First-principles data

Calculations on fluorine incorporated in place of oxygen in an amorphous Ga-Zn-O network (Ga-to-Zn ratio of 1 to 5) (at an O position whose bonds measured 1.82 and 1.84 Å to Ga and 1.98 Å to Zn before the defect was introduced) with DD-PBE0 (remark: a learned potential made the glass; not checked against measurements; one site in one model; the ion has left its site, so it's more like an interstitial near a neutral vacancy) yield an Ec − ε(1-/1+) of 0.28 eV.

With r2SCAN+rVV10, we obtain for the reaction Si-Si + H2O → Si-OH + H-Si of one molecule with one Si-Si bond in amorphous Si40C44H60 (SiC:H, [H] = 42 at.%) (cleaving one typical 2.41 Å bond, attacked Si center with 3 C and 1 Si ligands, leaving Si with 3 C and 1 Si, angles to the bond at the leaving atom 100°, 104° and 118°) (remark: barely checked against measurements; the glass is a bond-switching model; probably about 0.2 eV too low, to judge by coupled cluster on molecules; the highest of 2 saddles) a TS energy (relative to the isolated molecule and bare glass) of 2.56 eV and a reaction barrier measured from the molecule's most stable state beside the bond of 2.58 eV.

Calculations on the deposition of Mo(s) from MoF6(g) and 3/2 N2H4(g), releasing 3/2 N2(g) and 6 HF(g) with ωB97M(2) with measured sublimation enthalpies (remark: the same calculation in ωB97M-V missed its lab check) yield a ΔH_rxn(298 K) of -1.62 eV.

With r2SCAN-D4/SMD//B3LYP-D4, we obtain for the aqueous Si-Si cleavage reaction between HF and the SiH2(SiH3)-SiH3 cluster model of silicon (no further explicit waters, etchant at 1 mol/L, direct path with no adduct) (remark: this method missed its lab check) a ΔG‡ at 25 °C (maximum rise in G from the reactants or any prior minimum) of 174.6 kJ/mol and a log10 of the Eyring rate constant per bond (s⁻¹) at 25 °C and 1 M etchant of -17.8.

Calculations on CH3C(CH)CH3* dissociation to CH3C(CH)CH2* + H* at the (111) surface of copper with harmonic transition-state theory on RPBE//rev-vdW-DF2 yield a log₁₀ of the forward rate constant kf (s⁻¹) at 200 °C of -0.5, a log₁₀ of the forward rate constant kf (s⁻¹) at 300 °C of 1.7, a log₁₀ of the forward rate constant kf (s⁻¹) at 400 °C of 3.3 and a log₁₀(k_−1/s⁻¹), reverse step, per site with θ = 1 for each reacting adsorbate, T = 300 °C of 7.6.

Calculations on Co(CO)3(NO) adsorbed on fluorinated α-Al2O3(0001), with 15.3 bridging F per nm² (coverage 0.73 per nm², intact) with RPBE-D3//r2SCAN+rVV10 (remark: not checked against measurements) yield an adsorption energy E_ads (negative = exothermic) of -0.37 eV.

Calculations on the reaction NH3* + O* → NH2* + OH* on W(110) with harmonic transition-state theory on r2SCAN+rVV10//rev-vdW-DF2 (remark: the same calculation in rev-vdW-DF2 missed its lab check on barriers; a lower minimum lies just before the saddle) yield a log10 of the forward reaction rate per site in s⁻¹ at unit coverages and 200 °C of 2.4, a log10 of the forward reaction rate per site in s⁻¹ at unit coverages and 300 °C of 4.1 and a log10 of the forward reaction rate per site in s⁻¹ at unit coverages and 400 °C of 5.3.

With r2SCAN-D4//ωB97X-D3(BJ), we obtain for loss of a neutral Ir atom on electron ionization of gaseous Ir(NH2) to leave NH2⁺ and 2 free electrons (remark: not checked against measurements) a thermochemical reaction threshold ΔE(0 K) of 14.28 eV.